orthorhombic Ag₄Cu₄Zn₃Cd in Pmm2
functional: optB88-vdW
remark: doubtful: it includes the strain energy of another functional's geometry
alloy formation enthalpy from the Imma parent compounds AgCuCd and AgCuZn: 0.034 meV atom⁻¹